## Ac4N2Se2S (C2/m)
r²SCAN+rVV10 results
field gradient Vzz (S): -1.33 ×10²¹ V/m²
field gradient's asymmetry (S): 0.55
quadrupole coupling size (S): 2.23 MHz
highest NQR line (S): 1.17 MHz

## tetragonal FeGe2LaRh (I-4m2)
HSE06 results
calculated band gap: 0.00 eV

## monoclinic CS2Se3Y6 (C2/m)
r2SCAN results
band centre from the Fermi level (filled shells, S 3p): -5.51 eV

## orthorhombic CuSe3SrTi (Cmcm)
r2SCAN results
calculated band gap: 0.31 eV

## monoclinic Ge4Ir2Y3 (C2/m)
r2SCAN results
colour CIELAB (L*): 73
colour CIELAB (a*): 0.00
colour CIELAB (b*): 1
colour CIELAB (C*): 1

## orthorhombic Co7Fe (Fmmm)
r2SCAN results
electrons per atom (filled shells, Fe 3d): 6.7
band centre from the Fermi level (filled shells, Fe 3d): -3.02 eV
electrons per atom (filled shells, Co 3d): 7.8
band centre from the Fermi level (filled shells, Co 3d): -2.84 eV

## tetragonal Mg2SnY (P4/mmm)
r2SCAN results
energy of formation: -0.46 eV per atom

## trigonal BaBiHMg (P3m1)
r²SCAN+rVV10 results
energy above hull: 0.0 meV/atom
cohesive energy: 3.04 eV/atom
density: 5.85 g/cm³
formation energy with spin-orbit coupling: -0.795 eV/atom